Calculated properties

At the an independent-particle absorption spectrum (r2SCAN, shifted to HSE06's gap) level, RbInW2O8 (P-3m1) shows a calculated optical absorption edge minus bandgap of 0.15 eV, a birefringence value (Δn) at λ = 589 nm of 0.039 and a refractive index at 589 nm of 1.73. At the HSEsol level, BaBi2Ta2O9 (I4/mmm) shows a calculated bandgap of 3.6 eV.